First-principles data

DFT-PBEsol predicts that the (110) surface of MnFe2CoNi2 (P4mm) (6.9 Å film) has a net magnetic moment μ of 1.89 μ_B/atom.
rVV10 gives NiI₃ (R3̄, No. 148) a net magnetic moment μ of 0.25 μ_B/atom.
DFT (r2SCAN) predicts that the (001) surface plane of PuB₁₂ (plutonium dodecaboride) (Fm3̄m, No. 225) (thickness t = 7.4 Å) has a net magnetic moment μ of 0.47 μ_B/atom.
DFT (LDA) gives the (112̄0) surface plane of AgMnSe₂ (R3m, No. 160) (thickness t = 3.7 Å) (remark: not the ground state) a net magnetic moment μ of 0.94 μ_B/atom.
DFT-PBEsol gives the (100) surface plane of YMnNiGe₂ (I4̄m2, No. 119) (thickness t = 8.0 Å) a net magnetic moment μ of 0.55 μ_B/atom.
DFT (r2SCAN) gives the (010) surface plane of Hf₆VZn₅ (Cmmm, No. 65) (thickness t = 13.9 Å) a net magnetic moment μ of 0.08 μ_B/atom.
vdW-DF-C09 predicts that the (110) surface plane of Rh₄Co (I4/m, No. 87) (thickness t = 12.5 Å) has a net magnetic moment μ of 0.46 μ_B/atom.
DFT-PBEsol predicts that the (101̄0) surface plane of Ti₂CoGa₃ (P6₃/mmc, No. 194) (thickness t = 4.3 Å) has a net magnetic moment μ of 0.34 μ_B/atom.
HISS gives Co₃B (tricobalt boride) (I4̄2m, No. 121) a net magnetic moment μ of 1.26 μ_B/atom. In experiments on Co3B (Pnma), the saturation moment per atom is 0.84 μB (printed per 3d atom).
DFT (r2SCAN) predicts that a film with its surfaces parallel to the (110) planes of CrAl (approx. thickness 11 Å, Ga instead of the outermost Al) (remark: doubtful) has a net magnetic moment μ of 0.26 μ_B/atom.
DFT-PBEsol gives the (110) surface plane of MgSc₂Co (P4/mmm, No. 123) (thickness t = 4.4 Å) a net magnetic moment μ of 0.00 μ_B/atom.
DFT-PBEsol predicts that a (010) film of TiRh2 (about 12 Å thick, with Mn for the outermost Ti) has a net magnetic moment μ of 0.57 μ_B/atom.